Compound & Symmetry & System & Method & Remark & Result \\
\hline
LiAsBr4 & C2/m & - & MACE-MPA-0+D3(BJ) (machine-learned potential) & - & lowest q = 0 optical phonon frequency ν_opt (minus sign if imaginary) -32.90 cm^-1 \\
HfSeTe & P3m1 & -1.5% uniaxial strain parallel to [1-100] & PBE+D3(BJ) & - & average transverse strain 0.265 % \\
Al2NiO4 & Fd-3m & -0.75% uniaxial strain parallel to [110] & PBEsol & - & net magnetization 0.29 μ_B/atom \\
TiHfSnBaO6 & F-43m & - & MACE-MPA-0 (machine-learned potential) & without LO-TO splitting & maximum zone-center phonon frequency (no LO-TO splitting) 765 cm^-1 \\